Computed values

Formula  Space group  System  Functional  Remark  me* [m0]
C16H11ISe  P1  -  LDA  -  2.66
Cd3MgSe6Zn2  Cm  -  AK13  -  0.23
CaN2Ti  P3m1  -  r2SCAN+rVV10  -  2.23
LiNbO3-type LiO3Ta  -  +2% strain along the [1-100] axis, no transverse cell relaxation  HSE06  -  0.85
GeMoN4Na2  I-4  -  r²SCAN  -  0.68
YAgSe2  C2/m  +1.5% biaxial strain in the (100) plane  GGA-PBEsol  -  0.98
Al2Se3S2  Cm  +1% uniaxial strain along [010]  r²SCAN  -  0.67
Na3SSe3V  R3m  -  GGA-PBEsol  -  2.80
LaLuO3  P3m1  under uniaxial strain of -1.5% in the [11-20] direction  GGA-PBEsol  doubtful  1.10
Au3NbSe3Te  R3m  -  GGA-PBEsol  -  0.23
AuClS2  C222_1  under uniaxial strain of -0.5% in the [100] direction  r²SCAN  -  0.52
Hf2S6Se4Sn3  P3m1  pressure: 1 GPa  HSE06+D3  -  0.51